First-principles data

formula & space group & method & calculated energy band gap [eV] \\
\hline
orthorhombic Ga$_2$Al$_3$N$_4$As & Imm2, no. 44 & DFT-r2SCAN & 0.0 \\